Computed values

At the HSE06 hybrid DFT level, Br_S defect in a free-standing 2H-MoS2 monolayer (remark: a lower bound, as the guest's own compounds aren't counted; not checked against measurements) shows a formation enthalpy of the neutral defect in the Mo-rich limit, with the Br chemical potential set by solid Br of 0.28 eV and a formation enthalpy of the neutral defect in the S-rich limit, with the Br chemical potential set by solid Br of 1.75 eV. At the HSE06 hybrid DFT level, freestanding monolayer h-BN with In substituted at the N site (remark: a lower bound, as the guest's own compounds aren't counted; not checked against measurements) shows a formation enthalpy of the neutral defect in the B-rich limit, with the In chemical potential set by solid In of 6.03 eV and a formation enthalpy of the neutral defect in the N-rich limit, with the In chemical potential set by solid In of 8.70 eV.